{"formula": "NaBa2IrO6", "sg": "Fm-3m", "xc": "DFT-r2SCAN", "ρ [g/cm^3]": 6.86, "E_compound − E_competing phases [meV per atom]": -62, "E_coh [eV atom⁻¹]": 4.91, "total DOS at the Fermi energy [per eV per atom]": 0.58}
{"formula": "Fe7As", "sg": "Im-3m", "xc": "DFT-r2SCAN", "ρ [g/cm^3]": 7.99, "E_compound − E_competing phases [meV per atom]": 8, "E_coh [eV atom⁻¹]": 4.47, "total DOS at the Fermi energy [per eV per atom]": 0.42}